Within rev-vdW-DF2, 1T'-TaTe2 (-1.5% biaxial strain in the (001) plane, other dimensions held) is found to have a density of states within about 0.2 eV of the Fermi level of 0.355 states/eV per atom, an energy relative to the unstrained cell of 4.525 meV/atom and a mean in-plane stress, positive in tension of -1.925 GPa. Within PW91, SiC in Cm is found to have a density of states within about 0.2 eV of the Fermi level of 0.168 states/eV per atom. Within LAK, CoNiGeSi in Pm (+6.75% shear strain between [001] and [010]) is found to have a density of states within about 0.2 eV of the Fermi level of 0.335 states/eV per atom. PtNiGeSi in Pm (at 5 GPa) was studied in LDA, where its density of states within about 0.2 eV of the Fermi level equals 0.252 states/eV per atom. ScRuGe in P-62m was studied in vdW-DF-C09, where its density of states within about 0.2 eV of the Fermi level equals 0.308 states/eV per atom. MnFe4 in Fmmm was studied in PBEsol, where its density of states within about 0.2 eV of the Fermi level equals 1.043 states/eV per atom, its spin polarisation near the Fermi level equals 42.91 % and its largest spin moment on one atom equals 2.165 μB. Within PBE, δ′-Ti2N in I4_1/amd is found to have a density of states within about 0.2 eV of the Fermi level of 0.421 states/eV per atom. Within revTPSS, CoAgSi2 in Pmn2_1 (on the lattice of CoCuSi2) is found to have a density of states within about 0.2 eV of the Fermi level of 0.337 states/eV per atom.